[HSE06 hybrid DFT] KRhTe2 (P-3m1): ρ = 5.883 g cm⁻³, nearest-neighbor distance averaged over all atoms = 2.890 Å, lattice constant a = 4.077 Å, lattice parameter c = 7.790 Å, mean distance between the tellurium site and the 3 closest atoms = 2.683 Å